DFT results

β-Si3N4 in #176, antisite N on the Si sublattice, charge +2, spin 1/2, about Cs symmetry, nucleus: N with 3 Si at 1.72 to 1.73 Å, 2.8 Å from the atom with the most spin, mean of 2 alike by r2SCAN on HSE06 geometries (remark: in a test radical the isotropic part was over 25% off the all-electron value) => isotropic part of the nitrogen-14 hyperfine tensor 1.66 MHz, b(¹⁴N) in A∥ = a + 2b 1.28 MHz